Calculated properties

We ran HSE06 on r2SCAN+rVV10 geometries on rock-salt AlN doped with 25 at.% Sc (cation basis) (fully relaxed, single Al$_{36}$Sc$_{12}$N$_{48}$ SQS) (remark: the same calculation in r2SCAN+rVV10 missed its lab check) and found that its total energy relative to the wurtzite structure is 92.2 meV per formula unit.

When an isolated pair of neutral Al and Pd atoms (lowest electronic state found, relative to the separate atoms) is calculated with scalar-relativistic r2SCAN (remark: not checked against measurements), the interatomic potential at 0.5 Å is 1132.4 eV, the interatomic potential at 0.6 Å is 644.9 eV, the interatomic potential at 0.7 Å is 390.1 eV, the interatomic potential at 0.8 Å is 244.6 eV, the interatomic potential at 0.9 Å is 154.9 eV and the interatomic potential at 1 Å is 96.75 eV.